DFT results

formula	method	remark	result
N on O's site in amorphous In-Ga-Zn oxide (In:Ga:Zn = 1:3:2)	HSE	a learned potential made the glass; not checked against measurements, and a related check on crystals missed; a single hole may be bound too weakly	SD of the (+1/0) CTL over sites 0.45 eV; SD of the (0/-1) CTL over sites 0.29 eV; standard deviation over sites of the (+1/0) transition level above the valence band maximum 0.44 eV; standard deviation over sites of the (0/-1) transition level above the valence band maximum 0.32 eV
oxygen vacancy occupied by one hydrogen atom in amorphous InGaZnO4 (quench rate 3 K/ps)	HSE	a learned potential made the glass; not checked against measurements; the RPA puts such levels lower in energy; leaves out sites that trap nothing; some of its traps are shallow in r2SCAN, and may ionise in a larger cell	SD of the (+1/-1) CTL over sites 0.27 eV; standard deviation among sites of the charge-state transition level (+1/-1), after any energetically downhill hop in either charge state 0.20 eV
fluorine incorporated in place of oxygen in an amorphous oxide of In, Ga and Zn in the atomic ratio 4:1:1	HSE06 (relaxed in HSE06)	a learned potential made the glass; not checked against measurements; some sites trap no further electrons; some of its traps are shallow in r2SCAN, and may ionise in a larger cell	SD of the (+1/-1) CTL over sites 0.36 eV
hydrogen-occupied oxygen vacancy (one H) in a-In-Sn-Zn-O, metal atomic ratio In:Sn:Zn = 3:1:2	HSE	a learned potential made the glass; not checked against measurements; the RPA puts such levels lower in energy; some of its traps are shallow in r2SCAN, and may ionise in a larger cell	SD of the (+1/-1) CTL over sites 0.36 eV; standard deviation among sites of the charge-state transition level (+1/-1), after any energetically downhill hop in either charge state 0.33 eV
O_i in a-Ga-Zn-O (Ga:Zn = 1:5)	r²SCAN	a learned potential made the glass; not checked against measurements, and a related check on crystals missed	SD of the (0/-2) CTL over sites 0.11 eV; standard deviation over sites of the (0/-2) transition level above the valence band maximum 0.12 eV
hydrogen-occupied oxygen vacancy (one H) in a-In-Ga-Zn-O, metal atomic ratio In:Ga:Zn = 3:1:2	DD-PBE0	a learned potential made the glass; not checked against measurements; leaves out sites that trap nothing; some of its traps are shallow in r2SCAN, and may ionise in a larger cell	SD of the (+1/-1) CTL over sites 0.31 eV; standard deviation among sites of the charge-state transition level (+1/-1), after any energetically downhill hop in either charge state 0.24 eV
H_i in a-In-Zn-O (In:Zn = 5:1)	HISS	a learned potential made the glass; not checked against measurements	std. dev. among sites of the +1/-1 transition energy level (only hydride sites kept for q = -1) 0.22 eV
chlorine incorporated in place of oxygen in an amorphous oxide of In, Ga and Zn in the atomic ratio 2:3:1	DD-PBE0	a learned potential made the glass; not checked against measurements; some of its traps are shallow in r2SCAN, and may ionise in a larger cell	SD of the (+1/-1) CTL over sites 0.42 eV
interstitial H in amorphous In-Ga-Zn oxide (In:Ga:Zn = 2:1:1)	HSE	a learned potential made the glass; not checked against measurements; the RPA puts such levels lower in energy; some of its traps are shallow in r2SCAN, and may ionise in a larger cell	SD of the (+1/-1) CTL over sites 0.29 eV; standard deviation among sites of the charge-state transition level (+1/-1), after any energetically downhill hop in either charge state 0.29 eV
substitutional Cl on the O site in amorphous In-Ga-O (In:Ga = 3:1)	HISS	a learned potential made the glass; not checked against measurements; some sites trap no further electrons; some of its traps are shallow in r2SCAN, and may ionise in a larger cell	SD of the (+1/-1) CTL over sites 0.41 eV
an O vacancy holding two H in amorphous In-Ga-Zn oxide (In:Ga:Zn = 3:2:1)	HSE	a learned potential made the glass; not checked against measurements; the RPA puts such levels lower in energy	SD of the (+2/0) CTL over sites 0.18 eV; standard deviation among sites of the charge-state transition level (+2/0), after any energetically downhill hop in either charge state 0.24 eV
vacant O site in amorphous In–Ga oxide (In:Ga = 2:1)	HISS	a learned potential made the glass; not checked against measurements; leaves out sites that trap nothing; some of its traps are shallow in r2SCAN, and may ionise in a larger cell	SD of the (+2/0) CTL over sites 0.36 eV; standard deviation among sites of the charge-state transition level (+2/0), after any energetically downhill hop in either charge state 0.33 eV; standard deviation over sites of the +2/0 transition level, both charges at one site 0.38 eV